Calculated properties

According to r²SCAN+rVV10 with HSE06 band edges, Fm-3m CaF2(111) on I41/a SrZnF4(112) has a valence band discontinuity ΔEv (positive if higher in CaF2) of 0.0295 eV and a conduction band discontinuity ΔEc (positive if higher in CaF2) of 1.87 eV.
According to HSE06 + SOC, a Cd0.6875Zn0.3125Se/MgTe0.75Se0.25 heterostructure grown on GaSb(001) has a conduction band discontinuity ΔEc (positive if higher in MgTe0.75Se0.25) of 1.38 eV, a valence band discontinuity ΔEv (positive if higher in Cd0.6875Zn0.3125Se) of -0.0864 eV, a calculated Eg(Zn0.3125Cd0.6875Se) of 1.46 eV and a calculated Eg(MgSe0.25Te0.75) of 2.76 eV.
At the r²SCAN+rVV10 level, Pm-3m BaNbO3(100) on Im-3m V(110), fit 3 shows a work of separation of 3.08 J/m², a shortest nearest-neighbour distance across the interface of 2.01 Å and a ΔΦ (BaNbO3 relative to V) of -2.54 eV.
According to r2SCAN, Ti11MoRe2Os2B16 [Pmm2] has a formation energy per atom of -0.96 eV atom⁻¹.
According to r²SCAN+rVV10, TaO2 (100)/rhombohedral Al2O3 (0001) (remark: this method failed a lab check: work of separation) has a work of separation of 0.797 J/m².
At the r2SCAN level, Y4RuAs3(100) [Pm-3m] shows a surface energy of 0.68 J/m².
At the r²SCAN+rVV10 level, ordered In0.5Ga0.5N [Pna2_1] shows a net spin moment of 0.00 μB/atom.
According to r²SCAN+rVV10, Pd (110)/TaRu (101) has a work of separation of 4.57 J/m², a shortest nearest-neighbour distance across the interface of 2.44 Å and a ΔΦ (Pd relative to TaRu) of 0.277 eV.